[DD-PBE0 on HSE06 geometries] ZnGaInO4 [P2/m], point defect F_i, Ga and Zn ordered in rows, charge 0, spin 1/2, about Cs symmetry, nucleus: Ga with 5 O at 1.94 to 2.11 Å and 1 F at 2.03 Å, 4.26 Å from the atom with the most spin: quadrupole coupling eQVzz/h of ⁶⁹Ga = 6.19 MHz, net spin on the atom (in its Voronoi cell) = 0.000 electrons
[RPBE//r2SCAN+rVV10] Cl-exchanged α-cristobalite SiO2(101) (initially 4.9 single silanols per nm², 4.9 OH per nm² replaced by Cl), 1.63 nm² cell: shift of the vacuum level from the unmodified surface (against the potential deep in the slab) = 0.62 eV
[PBEsol + Landauer transport] interstitially dissolved carbon at the asymmetric 22° boundary between (10 -9 -1 7) and (5 -11 6 7) facing planes in hcp ruthenium, site ranked 53 of 101 from the most stable by a learned potential, 0.84 solute atoms per nm² (remark: the same calculation in r2SCAN missed its lab check on pure metals' clean boundaries): specific resistance added to the clean boundary's = 0.042 fΩ m², specific resistance = 0.709 fΩ m², mean electron reflection probability (incident from the (10 -9 -1 7) grain) = 52.3 %, mean electron reflection probability (incident from the (5 -11 6 7) grain) = 53.4 %, Landauer conductance per area = 0.7452 ×10¹⁵ S/m²
[rev-vdW-DF2//r2SCAN+rVV10] HfCl4 adsorbed on Si(111)-(1×1)-F with monolayer F termination of the top Si atoms, coverage 0.87 per nm², reacted: split into HfFCl3 (with F from the surface, on F) and Cl (on Si), 1 Hf-Cl bond opened (remark: not checked against measurements; an idealized termination; other products may be lower): reactive adsorption energy from the gas (negative if exothermic) = -0.35 eV
[r2SCAN on r2SCAN+rVV10 geometries] surface-hydroxylated m-HfO2(-111) (2.3 OH_t and 2.3 OH_br per nm²), C atom (bonded to 3 H and C) of intact adsorbed acetic acid, coverage 0.76 per nm² (remark: at best metastable, as a reacted form is lower): Bader charge of C (ground state) = 0.01 e, Bader charge of C (with the core hole, counting its charge) = -1.08 e, adsorbate's gain of Bader electrons with the core hole (which overstates the charge transfer) = 0.12